Computed values

AK13 predicts that Al$_6$N$_2$P$_3$As [P3m1, no. 156] has a m$_e$* of 0.26 m_e.
WC predicts that HgZn3Se4 [I-42m] has a m$_e$* of 0.05 m_e.
r2SCAN meta-GGA predicts that RbK2Cu3As2 [R-3m] (remark: doubtful) has a m$_e$* of 0.37 m_e.
SCAN+rVV10 predicts that Tl$_2$NbO$_3$F [I4mm, no. 107] (uniaxial [100] strain of -0.5%) (remark: doubtful) has a m$_e$* of 0.48 m_e.
OFR2 gives Li5PSe [P4/mmm] a m$_e$* of 0.48 m_e.
DFT-LDA gives ordered Mo$_{0.75}$W$_{0.25}$Te$_2$ [Imm2, no. 44] (uniaxial [100] strain of -2.4%) (remark: doubtful) a m$_e$* of 0.43 m_e.
TM predicts that C5H7N11O6 [P-1] has a m$_e$* of 4.16 m_e.
r2SCAN meta-GGA predicts that Y3GaO6 [Cmc21] (at 5 GPa) has a m$_e$* of 0.50 m_e.
DFT (PBEsol) predicts that Y6WO12 [R-3] (+2% uniaxial strain along [0001], other dimensions held) (remark: doubtful) has a m$_e$* of 5.03 m_e.
r2SCAN+D3(BJ) predicts that Ca$_2$Al$_2$S$_5$ [P$\bar{3}$m1, no. 164] has a m$_e$* of 0.32 m_e.
DFT (PBEsol) gives Rb$_2$Pt$_3$S$_4$ [Fmmm, no. 69] (under biaxial strain of -1% in the (001) plane) (remark: doubtful) a m$_e$* of 0.83 m_e.
LAK gives Mg6SnO8 [Fm-3m] (+1.5% biaxial strain in the (001) plane) a m$_e$* of 0.35 m_e.
SCC-DFTB+LJ (tight binding) gives C34H22S4 [C2/m] (remark: doubtful: the cell may not be fully relaxed) a m$_e$* of 6.85 m_e.
r2SCAN+rVV10 gives SiGe$_3$N$_4$O$_2$ [P1, no. 1] (under biaxial strain of +1.5% in the (001) plane) a m$_e$* of 0.36 m_e.
r2SCAN meta-GGA predicts that cubic BaTiO3 [Pm-3m] (-1.6% biaxial strain in the (001) plane) has a m$_e$* of 0.63 m_e. When unstrained BaTiO3 (P4mm) is measured, the electron mass is 6.5 m_e.
r2SCAN+D4 predicts that CBr4N2S3 [Pna21] (remark: doubtful) has a m$_e$* of 6.09 m_e.